DFT results

Calculations on Ta on In's site in zinc-blende InP (F-43m) (in its lowest form at each charge) with HSE06 yield a charge-state +2 relaxation volume, Fermi level pinned to the valence band edge of 0.7 Å^3, a relaxation volume of the defect with charge +2, electron chemical potential at the CBM of 29.0 Å^3, a slope of defect formation energy vs. (001) biaxial tensile strain, charge state +2, Fermi level at VBM of -3 meV/% and a strain coefficient of the formation energy for uniaxial stress along [110], tension positive, charge state q = +2, EF = VBM of -1 meV/%.